{"compound": "CsAgAcBr5", "space_group": "C2/c", "method": "r2SCAN+rVV10", "formation energy [eV per atom]": -1.7}
{"compound": "Li₂MgTl", "space_group": "No. 225", "method": "DFT-r2SCAN", "formation energy [eV per atom]": -0.2}
{"compound": "NaBeCrSe₃", "space_group": "No. 63", "method": "DFT-r2SCAN", "formation energy [eV per atom]": -1.0}
{"compound": "Zr2B", "space_group": "C2/m", "method": "DFT-r2SCAN", "formation energy [eV per atom]": -0.4}
{"compound": "NiRhNbO6", "space_group": "P42nm", "method": "r2SCAN+U", "formation energy [eV per atom]": -1.7}
{"compound": "Ca₃Cu₂Si₃", "space_group": "No. 63", "method": "DFT-r2SCAN", "formation energy [eV per atom]": -0.5}
{"compound": "Rb₄PbBr₆", "space_group": "No. 167", "method": "r2SCAN+rVV10", "formation energy [eV per atom]": -1.8}
{"compound": "Mg₆AlBi", "space_group": "No. 38", "method": "DFT-r2SCAN", "formation energy [eV per atom]": 0.0}
{"compound": "Ba₂Pd₆CuSb", "space_group": "No. 12", "method": "DFT-r2SCAN", "formation energy [eV per atom]": -0.5}
{"compound": "Ba₃In₂Ge₃", "space_group": "No. 63", "method": "DFT-r2SCAN", "formation energy [eV per atom]": -0.6}
{"compound": "RbSbTe₂", "space_group": "No. 166", "method": "r2SCAN+rVV10", "formation energy [eV per atom]": -0.6}
{"compound": "C₃BiH₉", "space_group": "No. 2", "method": "r2SCAN+rVV10", "formation energy [eV per atom]": -0.1}
{"compound": "C₁₂H₁₆Cl₂O₂", "space_group": "No. 14", "method": "r2SCAN+rVV10", "formation energy [eV per atom]": -0.2}
{"compound": "CsRbGeI₄", "space_group": "No. 107", "method": "r2SCAN+rVV10", "formation energy [eV per atom]": -1.1}
{"compound": "Zr₆VSb₂", "space_group": "No. 189", "method": "DFT-r2SCAN", "formation energy [eV per atom]": -0.5}
{"compound": "Hf₃Si", "space_group": "No. 223", "method": "DFT-r2SCAN", "formation energy [eV per atom]": -0.2}